compound, symmetry, system, method, remark, substitution energy [eV]
rhombohedral Sc₈P₃S₄O, "R3̄m, no. 166", "C at the P position (CP), 1-in-6 replacement", MACE-MPA-0 (machine-learned potential), -, 1.35
tetragonal CaRh₂GaGe, "I4mm, no. 107", "Zn at the Ga position (ZnGa), 1-in-5 replacement", PET-OMAD-S (machine-learned potential), -, 0.87
rhombohedral HfNi₄Al₃, "R3̄m, no. 166", "Ge at the Al position (GeAl) (8-fold site), 1-in-12 replacement", MACE-MPA-0 (machine-learned potential), -, 1.07
hexagonal ZrMoN₂, "P6̄m2, no. 187", "F at the N position (FN) (next to 3 Mo and 2 Zr), 1-in-16 replacement", LDA, doubtful: it includes the strain energy of another functional's geometry, -1.33
LaBiTe, P4/nmm, "Se substituting for Te, 1 in 8", MS2, doubtful: it includes the strain energy of another functional's geometry, -0.54
NbW3CN3, P-6m2, "Sb substituting for W, 1 in 9", HSE06, -, 4.64
cubic CaRh₃O₄, "Pm3̄n, no. 223", "N at the O position (NO), 1-in-16 replacement", HSE06, -, 2.26
tetragonal Li₂TlI₃, "P4̄m2, no. 115", "Cd at the Tl position (CdTl), 1-in-4 replacement", PBEsol, -, 1.59
rhombohedral Y₈GaGe₃Te₄, "R3̄m, no. 166", "Si at the Ge position (SiGe), 1-in-6 replacement", r²SCAN, -, 0.47
tetragonal MoIrO₆, "P4/mnc, no. 128", "Pt at the Ir position (PtIr), 1-in-4 replacement", MS-PBEl, doubtful: it includes the strain energy of another functional's geometry, 1.73
cubic Ru₃Sn₇, "Im3̄m, no. 229", "Ag at the Sn position (AgSn) (7-fold site), 1-in-28 replacement", r²SCAN, doubtful, 1.73
tetragonal AuAg₂In, "I4/mmm, no. 139", "Mg at the Ag position (MgAg), 1-in-18 replacement", r²SCAN, doubtful, -0.60
zinc blende AlN, -, "Na at the Al position (NaAl), 1-in-27 replacement", r²SCAN, -, 7.34
tetragonal Hf₂Ni₉As, "P4/mmm, no. 123", "Bi at the As position (BiAs), 1-in-4 replacement", optB88-vdW, doubtful: it includes the strain energy of another functional's geometry, 1.26
triclinic RbBr₂Cl, "P1̄, no. 2", "I at the Br position (IBr) (4-fold site), 1-in-12 replacement", HSE06, doubtful: it includes the strain energy of another functional's geometry, -0.23
hexagonal Ti₄C₂SbP, "P6̄m2, no. 187", "Pb at the Sb position (PbSb), 1-in-4 replacement", HSE06, doubtful: it includes the strain energy of another functional's geometry, 0.36
monoclinic Ta₃MoN₄, "P2/m, no. 10", "As at the N position (AsN) (next to 1 Mo and 5 Ta), 1-in-16 replacement", PET-MAD-S 1.6 (machine-learned potential), -, 3.76
rhombohedral La₃BiO₆, "R3̄, no. 148", "P at the O position (PO) (site 2 of 2), 1-in-24 replacement", BEEF-vdW, doubtful: it includes the strain energy of another functional's geometry, 5.22
trigonal CV₂, "P3̄m1, no. 164", "Sn at the vanadium position (Sn_V), 1-in-18 replacement", r2SCAN+SOC, -, 3.30
Sr4GaSi3, Pmm2, "Pb substituting for Ga, 1 in 4", vdW-DF3-opt1, doubtful: it includes the strain energy of another functional's geometry, 0.10
orthorhombic NbTi₅Si₆, "Immm, no. 71", "As at the Si position (AsSi) (site 1 of 3), 1-in-12 replacement", PET-OMat-S (machine-learned potential), -, 0.12
In4Ga3P3Sb4, P1, "Pb substituting for In (site 2 of 4), 1 in 8", r2SCAN+rVV10+SOC, doubtful: it includes the strain energy of another functional's geometry, 1.22
cubic ordered Ta₀.₂₅Nb₀.₇₅C, "Pm3̄m, no. 221", "W at the Ta position (WTa), 1-in-4 replacement", PBEsol, doubtful, 1.53
tetragonal Cu₂PdGeSe₄, "I4̄2m, no. 121", "Sb at the Se position (SbSe), 1-in-16 replacement", PBEsol, -, 0.50
tetragonal ZrNi₂Si₂, "I4/mmm, no. 139", "Fe at the Ni position (FeNi), 1-in-10 replacement", HSE06, -, 1.66
Cr3Si-type Mo₃Si, -, "Ta at the Mo position (TaMo), 1-in-24 replacement", r²SCAN, -, -0.31
MAX-phase Ti₂GaC, -, "Pt at the Ga position (PtGa), 1-in-8 replacement", HSE06, -, 0.16
trigonal Au₃In₃BiSb₂, "P3m1, no. 156", "Pt at the Au position (PtAu) (next to 4 In and 4 Sb), 1-in-12 replacement", r2SCAN+SOC, doubtful: it includes the strain energy of another functional's geometry, -1.03
rhombohedral Zr₂VAl₃, "R3̄m, no. 166", "Si at the Al position (Si_Al), 1-in-12 replacement", HSE06, -, -0.52
tetragonal PtPd₂Ni₉, "P4/mmm, no. 123", "Ag at the Pt position (AgPt), 1-in-4 replacement", PBEsol, -, 1.10
rhombohedral In₆PAs₅, "R3, no. 146", "O at the As position (OAs) (site 2 of 3), 1-in-20 replacement", HSE06, doubtful: it includes the strain energy of another functional's geometry, -0.11
Ag2CdSiS4, Pmn21, "Ge substituting for Si, 1 in 4", PBEsol, -, 0.98